crystal, case, functional, remark, surface stress perpendicular to the 7.29 Å cell edge (tensile positive) [N/m], absolute value of the shear surface stress τxy with x parallel to the 7.29 Å lattice vector [N/m]
unsupported 5-cation-layer Hf₀.₅Zr₀.₅O₂ (111) slab cleaved from the monoclinic P21/c phase, "3 NH₃ adsorbed on each side of the slab per 49 Å² cell, alternating Hf and Zr cation planes", r²SCAN+rVV10, not checked against measurements, 0.20, 0.62